Calculated properties

AgScP2O7 (space group P2_1/c, no. 14) by r²SCAN → electron density of states mass 0.64 m_e, effective density of conduction states at 300 K 1.3e+19 per cm³, distance to the next conduction band 0.63 eV, hole mass 28 m_e, hole density of states mass 22 m_e, effective density of valence states at 300 K 2.5e+21 per cm³
Na8TiP4 (space group Fd-3m, no. 227) by r²SCAN → electron density of states mass 12 m_e, effective density of conduction states at 300 K 1e+21 per cm³, distance to the next conduction band 0.00 eV, hole mass 1.6 m_e, hole density of states mass 3.0 m_e, effective density of valence states at 300 K 1.3e+20 per cm³
ordered Rb0.5Li0.5FeCl3 (space group P1, no. 1) by r²SCAN+U+rVV10 → electron density of states mass 12 m_e, effective density of conduction states at 300 K 1e+21 per cm³, distance to the next conduction band of its spin 0.16 eV, distance to the conduction bottom of the other spin 0.18 eV, hole mass 11 m_e, hole density of states mass 7.7 m_e
BaEuCu2S2F2 (space group P4mm, no. 99) by r²SCAN → electron density of states mass 0.77 m_e, effective density of conduction states at 300 K 1.7e+19 per cm³, distance to the next conduction band of its spin 0.02 eV, distance to the conduction bottom of the other spin 0.02 eV, hole density of states mass 25 m_e, effective density of valence states at 300 K 3.1e+21 per cm³
MgMn2O(PO4)2 (space group Pnma, no. 62) by r²SCAN+U → electron density of states mass 2.1 m_e, effective density of conduction states at 300 K 7.6e+19 per cm³, distance to the next conduction band of its spin 0.00 eV, distance to the conduction bottom of the other spin 2.26 eV, hole mass 2.9 m_e, hole density of states mass 4.7 m_e
langbeinite-type Cs2Ca2Be3F12 by r²SCAN → electron density of states mass 0.55 m_e, effective density of conduction states at 300 K 1e+19 per cm³, distance to the next conduction band 1.06 eV, hole density of states mass 31 m_e, effective density of valence states at 300 K 4.3e+21 per cm³, distance to the next valence band 0.00 eV
RbLiZnPo2 (space group I-4m2) by r²SCAN+rVV10 → electron density of states mass 0.12 m_e, effective density of conduction states at 300 K 9.8e+17 per cm³, distance to the next conduction band 1.58 eV, hole mass 0.76 m_e, hole density of states mass 4.9 m_e, effective density of valence states at 300 K 2.7e+20 per cm³
K2BaCeSe4 (space group P2/m, no. 10) by r²SCAN+rVV10 → electron density of states mass 21 m_e, effective density of conduction states at 300 K 2.5e+21 per cm³, distance to the next conduction band 0.00 eV, hole mass 1.2 m_e, hole density of states mass 1.3 m_e, effective density of valence states at 300 K 3.5e+19 per cm³
Tl2OsBr4F2 (space group C2/m, no. 12) by r²SCAN+rVV10 → electron density of states mass 9.9 m_e, effective density of conduction states at 300 K 7.8e+20 per cm³, distance to the next conduction band of its spin 0.00 eV, hole mass 3.9 m_e, hole density of states mass 5.6 m_e, effective density of valence states at 300 K 3.3e+20 per cm³
Na7NbP4 (space group Pmn2_1, no. 31) by r²SCAN → electron density of states mass 2.1 m_e, effective density of conduction states at 300 K 7.8e+19 per cm³, distance to the next conduction band 0.00 eV, hole mass 1.4 m_e, hole density of states mass 2.6 m_e, effective density of valence states at 300 K 1e+20 per cm³
Na2LaAcTe4 (space group P2/m, no. 10) by r²SCAN+rVV10 → electron density of states mass 0.82 m_e, effective density of conduction states at 300 K 1.9e+19 per cm³, distance to the next conduction band 0.04 eV, hole mass 1.0 m_e, hole density of states mass 2.6 m_e, effective density of valence states at 300 K 1e+20 per cm³
MgCd2P2 (space group P-3m1, no. 164) by r²SCAN → electron density of states mass 0.81 m_e, effective density of conduction states at 300 K 1.8e+19 per cm³, distance to the next conduction band 1.36 eV, hole mass 0.55 m_e, hole density of states mass 1.6 m_e, effective density of valence states at 300 K 5.1e+19 per cm³
Na3Y2NpS6 (space group C2/m, no. 12) by r²SCAN → electron density of states mass 1.3 m_e, effective density of conduction states at 300 K 3.8e+19 per cm³, distance to the next conduction band of its spin 0.02 eV, hole mass 33 m_e, hole density of states mass 11 m_e, effective density of valence states at 300 K 8.7e+20 per cm³
MgScVO4 (space group C2/m, no. 12) by r²SCAN+U → electron density of states mass 20 m_e, effective density of conduction states at 300 K 2.2e+21 per cm³, distance to the next conduction band of its spin 0.00 eV, hole mass 16 m_e, hole density of states mass 14 m_e, effective density of valence states at 300 K 1.3e+21 per cm³
Cs2K4Be2O5 (space group C2/m, no. 12) by r²SCAN → electron density of states mass 0.43 m_e, effective density of conduction states at 300 K 7.1e+18 per cm³, distance to the next conduction band 1.34 eV, hole mass 24 m_e, hole density of states mass 19 m_e, effective density of valence states at 300 K 2e+21 per cm³
LaIrF6 (space group Fm-3m, no. 225) by r²SCAN → electron density of states mass 7.6 m_e, effective density of conduction states at 300 K 5.3e+20 per cm³, distance to the next conduction band 0.00 eV, hole mass 8.2 m_e, hole density of states mass 28 m_e, effective density of valence states at 300 K 3.8e+21 per cm³
MoTeS (space group P6_3mc, no. 186) by r²SCAN+rVV10 → electron density of states mass 2.0 m_e, effective density of conduction states at 300 K 7.3e+19 per cm³, distance to the next conduction band 0.39 eV, hole mass 0.98 m_e, hole density of states mass 1.0 m_e, effective density of valence states at 300 K 2.6e+19 per cm³
YAlO2S (space group P4mm) by r²SCAN → electron density of states mass 0.53 m_e, effective density of conduction states at 300 K 9.7e+18 per cm³, distance to the next conduction band 0.77 eV, hole mass 1.3 m_e, hole density of states mass 5.9 m_e, effective density of valence states at 300 K 3.6e+20 per cm³
RbCoSeCl6 (space group P1) by r²SCAN+U+rVV10 → electron density of states mass 7.6 m_e, effective density of conduction states at 300 K 5.2e+20 per cm³, distance to the next conduction band of its spin 1.75 eV, hole mass 7.1 m_e, hole density of states mass 9.1 m_e, effective density of valence states at 300 K 6.9e+20 per cm³
DyTmAg2Te4 (space group Cmm2, no. 35) by r²SCAN+rVV10 → electron density of states mass 0.97 m_e, effective density of conduction states at 300 K 2.4e+19 per cm³, distance to the next conduction band 0.08 eV, hole mass 0.43 m_e, hole density of states mass 0.42 m_e, effective density of valence states at 300 K 6.8e+18 per cm³
BaHgSe2 (space group Pmc2_1, no. 26) by r²SCAN+rVV10 → electron density of states mass 0.41 m_e, effective density of conduction states at 300 K 6.6e+18 per cm³, distance to the next conduction band 0.40 eV, hole mass 1.3 m_e, hole density of states mass 1.8 m_e, effective density of valence states at 300 K 5.9e+19 per cm³
C8H10N4O5 (space group P-1, no. 2) by r²SCAN+rVV10 → electron density of states mass 7.3 m_e, effective density of conduction states at 300 K 5e+20 per cm³, distance to the next conduction band 0.00 eV, hole mass 22 m_e, hole density of states mass 9.4 m_e, effective density of valence states at 300 K 7.2e+20 per cm³
Li3BiZn2O6 (space group C2/m) by r²SCAN → electron density of states mass 0.50 m_e, effective density of conduction states at 300 K 8.7e+18 per cm³, distance to the next conduction band 4.01 eV, hole mass 3.1 m_e, hole density of states mass 7.3 m_e, effective density of valence states at 300 K 4.9e+20 per cm³
K3CoRh2Se6 (space group C2/m) by r²SCAN → electron density of states mass 1.4 m_e, effective density of conduction states at 300 K 4.4e+19 per cm³, distance to the next conduction band 0.18 eV, hole mass 1.7 m_e, hole density of states mass 6.6 m_e, effective density of valence states at 300 K 4.2e+20 per cm³
α′-Ga2S3 (space group Cc, no. 9) by r²SCAN → electron density of states mass 0.30 m_e, effective density of conduction states at 300 K 4e+18 per cm³, distance to the next conduction band 0.44 eV, hole mass 1.5 m_e, hole density of states mass 3.1 m_e, effective density of valence states at 300 K 1.4e+20 per cm³
AgBiIn4S8 (space group R3m, no. 160) by r²SCAN → electron density of states mass 0.24 m_e, effective density of conduction states at 300 K 2.9e+18 per cm³, distance to the next conduction band 1.09 eV, hole mass 1.4 m_e, hole density of states mass 6.2 m_e, effective density of valence states at 300 K 3.9e+20 per cm³
Cs2Ce2HfS6 (space group C2/m, no. 12) by r²SCAN+rVV10 → electron density of states mass 0.68 m_e, effective density of conduction states at 300 K 1.4e+19 per cm³, distance to the next conduction band of its spin 0.24 eV, distance to the conduction bottom of the other spin 0.12 eV, hole mass 46 m_e, hole density of states mass 12 m_e
La3YSe6 (space group Pnnm, no. 58) by r²SCAN+rVV10 → electron density of states mass 0.49 m_e, effective density of conduction states at 300 K 8.5e+18 per cm³, distance to the next conduction band 0.18 eV, hole mass 0.55 m_e, hole density of states mass 0.61 m_e, effective density of valence states at 300 K 1.2e+19 per cm³
ordered Mg0.5Zn0.5Se (space group Pmc2_1, no. 26) by r²SCAN+rVV10 → electron density of states mass 0.18 m_e, effective density of conduction states at 300 K 1.9e+18 per cm³, distance to the next conduction band 0.91 eV, hole mass 1.4 m_e, hole density of states mass 2.0 m_e, effective density of valence states at 300 K 7.3e+19 per cm³
Na2Pb3HfS6 (space group C2/m, no. 12) by r²SCAN → electron density of states mass 1.1 m_e, effective density of conduction states at 300 K 2.7e+19 per cm³, distance to the next conduction band 0.26 eV, hole mass 0.38 m_e, hole density of states mass 0.40 m_e, effective density of valence states at 300 K 6.3e+18 per cm³
ilmenite-type MgGeO3 (space group R-3, no. 148) by r²SCAN → electron density of states mass 0.36 m_e, effective density of conduction states at 300 K 5.4e+18 per cm³, distance to the next conduction band 2.90 eV, hole mass 3.4 m_e, hole density of states mass 11 m_e, effective density of valence states at 300 K 9e+20 per cm³
Li6V5O12 (space group P1) by r²SCAN+U → electron density of states mass 2.3 m_e, effective density of conduction states at 300 K 8.9e+19 per cm³, distance to the next conduction band of its spin 0.28 eV, distance to the conduction bottom of the other spin 0.81 eV, hole mass 6.5 m_e, hole density of states mass 4.3 m_e